Computed values

* 4H-SiC in P6_3mc, #186, started as P63mc (form 2): PBEsol energy difference ΔE with respect to the P3m1 phase -0.30 meV per atom
* LiAlO2 in R3m, #160: SevenNet-0 (machine-learned potential) energy difference ΔE with respect to the P3m1 phase -132.2 meV per atom
* CoPd in Pm-3m: r²SCAN (remark: doubtful: it includes the strain energy of another functional's geometry) energy difference ΔE with respect to the P3m1 phase 12.72 meV per atom
* Al2PAs in R3m, #160: PBEsol (remark: doubtful: it includes the strain energy of another functional's geometry) energy difference ΔE with respect to the P3m1 phase -0.92 meV per atom
* ScAlN2 in Pna2_1, #33: PBE energy difference ΔE with respect to the P3m1 phase -60.53 meV per atom
* SiGe in P63/mmc: PET-OMat-S (machine-learned potential) energy difference ΔE with respect to the P3m1 phase 365.5 meV per atom
* 6H-GeC in P6_3mc, #186, started as P63mc: SevenNet-0 (machine-learned potential) energy difference ΔE with respect to the P3m1 phase -0.59 meV per atom
* CuAu-ordered InGaSb2: PBE energy difference ΔE with respect to the P3m1 phase -14.64 meV per atom
* zincblende ZnS: PBE (remark: doubtful: it includes the strain energy of another functional's geometry) energy difference ΔE with respect to the P3m1 phase -1.12 meV per atom
* CuIn in Pm-3m, #221: PBE (remark: doubtful: it includes the strain energy of another functional's geometry) energy difference ΔE with respect to the P3m1 phase -41.66 meV per atom
* Zn2SSe in P-4m2, #115: PET-OMAD-S (machine-learned potential) energy difference ΔE with respect to the P3m1 phase -5.40 meV per atom
* SiSn in P6_3/mmc, #194: PBE (remark: doubtful: it includes the strain energy of another functional's geometry) energy difference ΔE with respect to the P3m1 phase 227.0 meV per atom
* CdZnSe2 in P-4m2: r²SCAN (remark: doubtful: it includes the strain energy of another functional's geometry) energy difference ΔE with respect to the P3m1 phase -15.57 meV per atom
* Mg3ZnO4 in P4/mmm: PBE energy difference ΔE with respect to the P3m1 phase -28.65 meV per atom
* orthorhombic LaScO3: MACE-MPA-0 (machine-learned potential) energy difference ΔE with respect to the P3m1 phase -201.4 meV per atom
* InAlN2 in I-42d, #122: BLYP (remark: doubtful: it includes the strain energy of another functional's geometry) energy difference ΔE with respect to the P3m1 phase -91.13 meV per atom